When aqueous Si–Ge hydrolysis (cluster: Si(OH)<sub>3</sub>-GeH<sub>3</sub>, model for: SiGe, reagent: H2O, assisting species: H<sub>3</sub>PO<sub>4</sub>) (associative pathway, 3 additional explicit waters, etchant concentration 1 mol/L) is calculated with ωB97M-V/SMD//B3LYP-D4 (remark: this method missed its lab check), the Gibbs free energy of the reactant complex relative to the separated reactants at 25 °C is 16.9 kJ mol⁻¹, the activation free energy from the separated reactants to the first transition state (Si–O bond formation) at 25 °C is 66.2 kJ mol⁻¹, the ΔG of the first intermediate (adduct) vs. separated reactants at 25 °C is 65.7 kJ mol⁻¹, the Gibbs free energy of TS2 (Si–Ge bond cleavage with H transfer) relative to the separated reactants at 25 °C is 89.7 kJ mol⁻¹, the ΔG(IM2) relative to isolated reactants (bond cleaved, new group on central atom, T = 25 °C) is 67.6 kJ mol⁻¹ and the ΔG‡ of TS3 (step with 2 H transfers) with respect to the separated reactants at 25 °C is 68.7 kJ mol⁻¹.
When the aqueous scission of the silicon–nitrogen bond in Si(CH<sub>3</sub>)<sub>2</sub>(NH<sub>2</sub>)-NHSiH<sub>3</sub> (a molecular model for SiCN) by H<sub>3</sub>PO<sub>4</sub> in the presence of H<sub>3</sub>O⁺ (3 extra explicit H2O, [preassociated etchant] = 1 M, associative mechanism) is calculated with ωB97M-V/SMD//B3LYP-D4 (remark: this method missed its lab check), the Gibbs free energy of the reactant complex relative to the separated reactants at 25 °C is -38.2 kJ mol⁻¹, the ΔG of the first intermediate (adduct) vs. separated reactants at 25 °C is -33.9 kJ mol⁻¹, the TS2 free energy referenced to the free reactants (H-transfer step, T = 25 °C) is -23.4 kJ mol⁻¹, the Gibbs free energy of the second intermediate (adduct) relative to the separated reactants at 25 °C is -60.4 kJ mol⁻¹, the G<sub>rel</sub> of the 3rd TS (Si-N bond-breaking step, T = 25 °C, zero at isolated reactants) is -53.8 kJ mol⁻¹ and the relative free energy of the product complex (PC) at 25 °C, with the sum of the isolated reactants set to zero is -83.4 kJ mol⁻¹.
When the aqueous-phase reaction of HF plus H<sub>3</sub>PO<sub>4</sub> with the low-k SiCOH model cluster Si(CH<sub>3</sub>)(OH)<sub>2</sub>–OSi(OH)<sub>3</sub> that breaks the Si–O bond (3 extra explicit H2O, [preassociated etchant] = 1 M, associative mechanism) is calculated with ωB97M-V/SMD//B3LYP-D4 (remark: this method missed its lab check), the Gibbs free energy of the reactant complex relative to the separated reactants at 25 °C is 20.4 kJ mol⁻¹, the Gibbs free energy of the first transition state (Si-F bond formation and H transfer) relative to the separated reactants at 25 °C is 66.2 kJ mol⁻¹, the G(adduct intermediate) − G(separated reactants) at 25 °C is 54.0 kJ mol⁻¹ and the relative free energy of the product complex (PC) at 25 °C, with the sum of the isolated reactants set to zero is 11.1 kJ mol⁻¹.
We ran r²SCAN-D4/SMD//B3LYP-D4 on the aqueous cleavage of the Si-O bond of Si(OH)3-OHf(OH)3 (a cluster model of a silicate of Hf) by H3PO4 (3 further explicit waters, etchant at 1 mol/L, associative path) (remark: this method missed its lab check; includes the metal's uptake of water; the metal may hold too few waters; forms with a further bridge, which can be much lower, were left out) and found that its Gibbs free energy of the reactant complex relative to the separated reactants at 25 °C is -77.7 kJ mol⁻¹, its Gibbs free energy of the first transition state (Si-O bond formation and H transfer) relative to the separated reactants at 25 °C is -20.5 kJ mol⁻¹, its ΔG of the first intermediate (adduct) vs. separated reactants at 25 °C is -19.9 kJ mol⁻¹, its TS2 free energy referenced to the free reactants (H-transfer step, T = 25 °C) is -11.1 kJ mol⁻¹, its Gibbs free energy of the second intermediate (adduct) relative to the separated reactants at 25 °C is -11.0 kJ mol⁻¹ and its Int3 adduct free energy vs. free reactants (25 °C) is -14.4 kJ mol⁻¹.
When the Si-O bond-breaking step in PSG wet etching by aqueous H<sub>3</sub>PO<sub>4</sub> (cluster model SiF<sub>3</sub>-OPO(OH)<sub>2</sub>) (associative pathway, 3 additional explicit waters, etchant concentration 1 mol/L) is calculated with ωB97M-V/C-PCM//B3LYP-D4 (remark: this method missed its lab check), the Gibbs free energy of the reactant complex relative to the separated reactants at 25 °C is -1.0 kJ mol⁻¹, the activation free energy from the separated reactants to the first transition state (Si–O bond formation) at 25 °C is 6.5 kJ mol⁻¹, the G(adduct intermediate) − G(separated reactants) at 25 °C is -21.4 kJ mol⁻¹, the ΔG(separated reactants → TS2) for Si–O bond cleavage with 2 transfers of H at 25 °C is 9.1 kJ mol⁻¹ and the relative free energy of the product complex (PC) at 25 °C, with the sum of the isolated reactants set to zero is -14.3 kJ mol⁻¹.
We ran ωB97M-V/SMD//B3LYP-D4 on the aqueous cleavage of the Si-O bond of Si(OH)3-OAs(OH)2 (a cluster model of arsenic-doped oxide) by OH⁻ with N(CH3)4⁺ (3 extra explicit H2O, [preassociated etchant] = 1 M, associative mechanism) (remark: this method missed its lab check) and found that its Gibbs free energy of the reactant complex relative to the separated reactants at 25 °C is -20.7 kJ mol⁻¹, its Gibbs free energy of the first transition state (Si-O bond formation and H transfer) relative to the separated reactants at 25 °C is 22.8 kJ mol⁻¹, its G(adduct intermediate) − G(separated reactants) at 25 °C is 2.3 kJ mol⁻¹, its Gibbs free energy change ΔG on going from the separated reactants to the second TS (Si–O scission) at 25 °C is 13.1 kJ mol⁻¹ and its relative free energy of the product complex (PC) at 25 °C, with the sum of the isolated reactants set to zero is -21.3 kJ mol⁻¹.
When H<sub>3</sub>O⁺-assisted hydrolysis of In(OH)<sub>2</sub>(H<sub>2</sub>O)–PH<sub>2</sub> (a cluster mimicking InP) at the In–P bond in water (1 extra explicit H2O, 1 M etchant, hydrolysis) is calculated with LC-ωPBE-D3(BJ)/SMD//B3LYP-D4 (remark: this method missed its lab check; includes the metal's uptake of water; the metal may hold too few waters; with so few waters the separated reactants lie too high, so the etchant seems too reactive), the Gibbs free energy of the reactant complex relative to the separated reactants at 25 °C is -53.1 kJ mol⁻¹, the TS1 free energy relative to the separate reactants at 25 °C (2 H transfers) is 40.2 kJ mol⁻¹, the Gibbs energy of the reaction intermediate referenced to the infinitely separated reactants (bond still intact, nothing newly coordinated to the metal except water, 25 °C) is -28.6 kJ mol⁻¹, the Gibbs free energy change ΔG on going from the separated reactants to the second TS (In–P scission) at 25 °C is -5.7 kJ mol⁻¹ and the relative free energy of the product complex (PC) at 25 °C, with the sum of the isolated reactants set to zero is -10.3 kJ mol⁻¹.
We ran ωB97M-V/SMD//B3LYP-D4 on the aqueous cleavage of the Si-Ge bond of Si(GeH3)(OH)2-GeH3 (a cluster model of SiGe) by water (4 further explicit waters, in pure water, associative path) (remark: this method missed its lab check) and found that its Gibbs free energy of the reactant complex relative to the separated reactants at 25 °C is 15.1 kJ mol⁻¹, its activation free energy from the separated reactants to the first transition state (Si–O bond formation) at 25 °C is 58.4 kJ mol⁻¹, its ΔG of the first intermediate (adduct) vs. separated reactants at 25 °C is 57.8 kJ mol⁻¹, its Gibbs free energy of TS2 (Si–Ge bond cleavage with H transfer) relative to the separated reactants at 25 °C is 69.4 kJ mol⁻¹, its ΔG(IM2) relative to isolated reactants (bond cleaved, new group on central atom, T = 25 °C) is 49.3 kJ mol⁻¹ and its relative free energy of the product complex (PC) at 25 °C, with the sum of the isolated reactants set to zero is -78.9 kJ mol⁻¹.
We ran PBE0-D3(BJ)/SMD//B3LYP-D4 on the wet-etch step in which aqueous NH<sub>2</sub>O⁻ breaks the Ge-Si bond of the SiGe cluster model GeH<sub>2</sub>(OH)-SiH<sub>3</sub> (associative pathway, 3 additional explicit waters, etchant concentration 1 mol/L) (remark: this method missed its lab check) and found that its Gibbs free energy of the reactant complex relative to the separated reactants at 25 °C is 5.6 kJ mol⁻¹, its Gibbs free energy of the first transition state (Ge-O bond formation and H transfer) relative to the separated reactants at 25 °C is 23.6 kJ mol⁻¹, its ΔG of the first intermediate (adduct) vs. separated reactants at 25 °C is 9.0 kJ mol⁻¹, its Gibbs free energy change ΔG on going from the separated reactants to the second TS (Ge–Si scission) at 25 °C is 85.6 kJ mol⁻¹, its ΔG(IM2) relative to isolated reactants (bond cleaved, new group on central atom, T = 25 °C) is 71.4 kJ mol⁻¹ and its ΔG(separated reactants → H-transfer TS3) at 25 °C is 82.0 kJ mol⁻¹.
We ran ωB97M-V/C-PCM//B3LYP-D4 on aqueous Si–N hydrolysis (cluster: Si(OH)<sub>3</sub>-NHBH<sub>2</sub>, model for: SiBN, reagent: H2O, assisting species: H<sub>3</sub>PO<sub>4</sub>) (1 M etchant, +3 explicit H2O, direct reaction, no adduct formed) (remark: this method missed its lab check) and found that its Gibbs free energy of the reactant complex relative to the separated reactants at 25 °C is 16.4 kJ mol⁻¹.
When the wet-etch step in which aqueous HF<sub>2</sub>⁻ breaks the Ge-O bond of the GeO<sub>2</sub> cluster model Ge(OH)<sub>3</sub>-OGe(OH)<sub>3</sub> (associative pathway, 4 additional explicit waters, etchant concentration 1 mol/L) is calculated with PBE0-D3(BJ)/SMD//B3LYP-D4 (remark: this method missed its lab check), the Gibbs free energy of the reactant complex relative to the separated reactants at 25 °C is -4.0 kJ mol⁻¹, the activation free energy from the separated reactants to the first transition state (Ge–F bond formation) at 25 °C is 19.7 kJ mol⁻¹, the ΔG of the first intermediate (adduct) vs. separated reactants at 25 °C is 1.0 kJ mol⁻¹, the Gibbs free energy of the second intermediate (adduct) relative to the separated reactants at 25 °C is 5.5 kJ mol⁻¹, the G<sub>rel</sub> of the 3rd TS (Ge-O bond-breaking step, T = 25 °C, zero at isolated reactants) is 16.6 kJ mol⁻¹ and the relative free energy of the product complex (PC) at 25 °C, with the sum of the isolated reactants set to zero is -19.9 kJ mol⁻¹.
We ran r²SCAN-D4/SMD//B3LYP-D4 on Ge–O bond cleavage in Ge(OH)<sub>3</sub>-OGe(OH)<sub>3</sub> (a cluster model of GeO<sub>2</sub>) by F⁻ in aqueous solution (associative pathway, 2 additional explicit waters, etchant concentration 1 mol/L) (remark: this method missed its lab check) and found that its Gibbs free energy of the reactant complex relative to the separated reactants at 25 °C is -24.2 kJ mol⁻¹, its activation free energy from the separated reactants to the first transition state (Ge–F bond formation) at 25 °C is -8.2 kJ mol⁻¹, its G(adduct intermediate) − G(separated reactants) at 25 °C is -28.7 kJ mol⁻¹, its Gibbs free energy change ΔG on going from the separated reactants to the second TS (Ge–O scission) at 25 °C is 23.9 kJ mol⁻¹ and its relative free energy of the product complex (PC) at 25 °C, with the sum of the isolated reactants set to zero is -28.2 kJ mol⁻¹.
We ran LC-ωPBE-D3(BJ)/SMD//B3LYP-D4 on the aqueous cleavage of the B-N bond of B(NH2)2-NHB(NH2)2 (a cluster model of boron nitride) by HF with H3O⁺ (3 further explicit waters, etchant at 1 mol/L, its parts already together, associative path) (remark: this method missed its lab check) and found that its Gibbs free energy of the reactant complex relative to the separated reactants at 25 °C is -44.4 kJ mol⁻¹, its activation free energy from the separated reactants to the first transition state (B–F bond formation) at 25 °C is -19.8 kJ mol⁻¹, its ΔG of the first intermediate (adduct) vs. separated reactants at 25 °C is -71.8 kJ mol⁻¹, its TS2 free energy referenced to the free reactants (H-transfer step, T = 25 °C) is -68.0 kJ mol⁻¹, its Gibbs free energy of the second intermediate (adduct) relative to the separated reactants at 25 °C is -105.9 kJ mol⁻¹ and its Int3 adduct free energy vs. free reactants (25 °C) is -61.9 kJ mol⁻¹.
When the Si-Si bond-cleavage reaction of SiF<sub>3</sub>-SiH<sub>2</sub>BH<sub>3</sub>⁻ with HF<sub>2</sub>⁻ in aqueous medium (B-doped Si cluster model) (3 further explicit waters, etchant at 1 mol/L) is calculated with ωB97M-V/C-PCM//B3LYP-D4 (remark: this method missed its lab check; continuum solvation is poor at so high a charge), the Gibbs free energy of the reactant complex relative to the separated reactants at 25 °C is 36.7 kJ mol⁻¹ and the relative free energy of the product complex (PC) at 25 °C, with the sum of the isolated reactants set to zero is -129.0 kJ mol⁻¹.
We ran LC-ωPBE-D3(BJ)/SMD//B3LYP-D4 on aqueous acid attack by H<sub>3</sub>O⁺ on cluster-modeled low-k organosilicate (Si(CH<sub>3</sub>)<sub>3</sub>-OH) with hydrolytic Si-O bond rupture (1 M etchant, +3 explicit H2O, direct reaction, no adduct formed) (remark: this method missed its lab check; probably too high, as the hydronium must stay beside the bond) and found that its Gibbs free energy of the reactant complex relative to the separated reactants at 25 °C is 30.9 kJ mol⁻¹ and its Gibbs energy of the transition state relative to the separated reactants (Si-O forms and Si-O breaks, 25 °C) is 70.8 kJ/mol.
When Si–O bond cleavage in SiF<sub>3</sub>-OSiH<sub>3</sub> (a cluster model of SiO<sub>2</sub>) by F⁻ in aqueous solution (no extra explicit waters, [etchant] = 1 mol/L, by an associative mechanism) is calculated with PBE0-D3(BJ)/SMD//B3LYP-D4 (remark: this method missed its lab check; with so few waters the separated reactants lie too high, so the etchant seems too reactive), the Gibbs free energy of the reactant complex relative to the separated reactants at 25 °C is 17.3 kJ mol⁻¹, the G(adduct intermediate) − G(separated reactants) at 25 °C is -110.5 kJ mol⁻¹ and the relative free energy of the product complex (PC) at 25 °C, with the sum of the isolated reactants set to zero is 34.0 kJ mol⁻¹.
We ran PBE0-D3(BJ)/SMD//B3LYP-D4 on the aqueous cleavage of the Si-H bond of SiH2(NH2)-H (a cluster model of hydrogen-rich nitride or polysilazane) by water (associative pathway in pure water, 3 extra explicit H2O) (remark: this method missed its lab check) and found that its Gibbs free energy of the reactant complex relative to the separated reactants at 25 °C is 10.8 kJ mol⁻¹, its free energy of TS1 with respect to the isolated reactants at 25 °C (Si–O formation with 4 H transfers) is 59.4 kJ mol⁻¹, its G(adduct intermediate) − G(separated reactants) at 25 °C is -13.4 kJ mol⁻¹, its ΔG(separated reactants → TS2) at 25 °C (2 H transfers with Si–H bond breaking) is 77.2 kJ mol⁻¹ and its relative free energy of the product complex (PC) at 25 °C, with the sum of the isolated reactants set to zero is -84.0 kJ mol⁻¹.
When the aqueous cleavage of the Si-O bond of Si(CH3)2-O in the ring Si(CH3)2O(SiH2O) (a cluster model of a low-k organosilicate) by OH⁻ (3 further explicit waters, etchant at 1 mol/L, direct path with no adduct) is calculated with LC-ωPBE-D3(BJ)/SMD//B3LYP-D4 (remark: this method missed its lab check), the Gibbs free energy of the reactant complex relative to the separated reactants at 25 °C is 36.6 kJ mol⁻¹, the ΔG(TS) relative to separated reactants (Si–O formation, Si–O scission, H transfer, 25 °C) is 42.1 kJ mol⁻¹ and the relative free energy of the product complex (PC) at 25 °C, with the sum of the isolated reactants set to zero is -93.8 kJ mol⁻¹.
We ran r²SCAN-D4/SMD//B3LYP-D4 on the aqueous-phase reaction of HF<sub>2</sub>⁻ with SiH(SiH<sub>3</sub>)<sub>2</sub>-SiH<sub>3</sub> (Si cluster model) that breaks the Si-Si bond (with 1 more explicit water and 1 M etchant, adduct-forming associative path) (remark: this method missed its lab check; with so few waters the separated reactants lie too high, so the etchant seems too reactive) and found that its Gibbs free energy of the reactant complex relative to the separated reactants at 25 °C is 31.6 kJ mol⁻¹, its activation free energy from the separated reactants to the first transition state (Si–F bond formation) at 25 °C is 68.0 kJ mol⁻¹, its ΔG of the first intermediate (adduct) vs. separated reactants at 25 °C is 64.6 kJ mol⁻¹, its ΔG(IM2) relative to isolated reactants (bond cleaved, new group on central atom, T = 25 °C) is 103.1 kJ mol⁻¹ and its relative free energy of the product complex (PC) at 25 °C, with the sum of the isolated reactants set to zero is -36.8 kJ mol⁻¹.
We ran r²SCAN-D4/SMD//B3LYP-D4 on the aqueous cleavage of the Ge-Ge bond of GeH(OH)2-GeH3 (a cluster model of germanium) by OH⁻ with N(CH3)4⁺ (3 further explicit waters, etchant at 1 mol/L, its parts already together, associative path) (remark: this method missed its lab check) and found that its Gibbs free energy of the reactant complex relative to the separated reactants at 25 °C is -1.1 kJ mol⁻¹, its free energy of TS1 with respect to the isolated reactants at 25 °C (Ge–O formation with 2 H transfers) is 27.9 kJ mol⁻¹, its ΔG of the first intermediate (adduct) vs. separated reactants at 25 °C is 15.1 kJ mol⁻¹, its G<sub>rel</sub> of the second TS (Ge–Ge bond rupture, 25 °C, zero at the isolated reactants) is 55.8 kJ mol⁻¹, its ΔG(IM2) relative to isolated reactants (bond cleaved, new group on central atom, T = 25 °C) is 40.8 kJ mol⁻¹ and its ΔG(separated reactants → H-transfer TS3) at 25 °C is 50.9 kJ mol⁻¹.
We ran LC-ωPBE-D3(BJ)/SMD//B3LYP-D4 on the aqueous oxidation of the Si-B bond of SiH2(OH)-BH3⁻ (a cluster model of boron-doped silicon) by H2O2 with F⁻ (microsolvated by 3 additional waters, 1 M etchant with its components preassociated, oxidation in a single step) (remark: this method missed its lab check; continuum solvation is poor at so high a charge) and found that its Gibbs free energy of the reactant complex relative to the separated reactants at 25 °C is 25.2 kJ mol⁻¹, its TS free energy vs. isolated reactants (Si-O and B-O made, Si-B and O-O broken, with H transfer) at 25 °C is 151.7 kJ mol⁻¹ and its relative free energy of the product complex (PC) at 25 °C, with the sum of the isolated reactants set to zero is -453.6 kJ mol⁻¹.
When the aqueous cleavage of the Ta-O bond of TaO(OH)2-OTaO(OH)2 (a cluster model of Ta2O5) by F⁻ (2 further explicit waters, etchant at 1 mol/L, a path on which the metal first binds the new group) is calculated with r²SCAN-D4/SMD//B3LYP-D4 (remark: this method missed its lab check; includes the metal's uptake of water; the metal may hold too few waters; forms with a further bridge, which can be much lower, were left out), the Gibbs free energy of the reactant complex relative to the separated reactants at 25 °C is -62.0 kJ mol⁻¹, the activation free energy from the separated reactants to the first transition state (Ta–F bond formation) at 25 °C is -46.7 kJ mol⁻¹, the Gibbs free energy change from the separated reactants to the bond-intact intermediate bearing a new non-water ligand on the metal center at 25 °C is -96.4 kJ mol⁻¹ and the relative free energy of the product complex (PC) at 25 °C, with the sum of the isolated reactants set to zero is -57.3 kJ mol⁻¹.
We ran LC-ωPBE-D3(BJ)/SMD//B3LYP-D4 on the aqueous cleavage of the Si-O bond of Si(CF3)(OH)2-OSiH3 (a cluster model of a low-k film or a silane's monolayer) by OH⁻ (3 further explicit waters, etchant at 1 mol/L, associative path) (remark: this method missed its lab check) and found that its Gibbs free energy of the reactant complex relative to the separated reactants at 25 °C is -27.6 kJ mol⁻¹, its free energy of TS1 with respect to the isolated reactants at 25 °C (Si–O formation with 2 H transfers) is 21.6 kJ mol⁻¹, its G(adduct intermediate) − G(separated reactants) at 25 °C is -39.9 kJ mol⁻¹, its Gibbs free energy change ΔG on going from the separated reactants to the second TS (Si–O scission) at 25 °C is 5.9 kJ mol⁻¹ and its relative free energy of the product complex (PC) at 25 °C, with the sum of the isolated reactants set to zero is -20.2 kJ mol⁻¹.
When Si–Ge bond oxidation by aqueous H<sub>2</sub>O<sub>2</sub>/HCl in the SiH<sub>2</sub>(OH)-GeH<sub>3</sub> cluster model of SiGe (stepwise oxidation mechanism, with 3 additional explicit waters, etchant as a preformed complex at 1 M) is calculated with ωB97M-V/SMD//B3LYP-D4 (remark: this method missed its lab check), the Gibbs free energy of the reactant complex relative to the separated reactants at 25 °C is 19.6 kJ mol⁻¹, the free energy of TS1 with respect to the isolated reactants at 25 °C (Si–O formation with 2 H transfers) is 46.0 kJ mol⁻¹, the G(adduct intermediate) − G(separated reactants) at 25 °C is 35.3 kJ mol⁻¹, the ΔG of the second saddle point relative to separated reactants, Ge-O bond formation, Si-Ge and O-O bond rupture, 2 H transfers, 25 °C is 85.7 kJ mol⁻¹ and the relative free energy of the product complex (PC) at 25 °C, with the sum of the isolated reactants set to zero is -453.7 kJ mol⁻¹.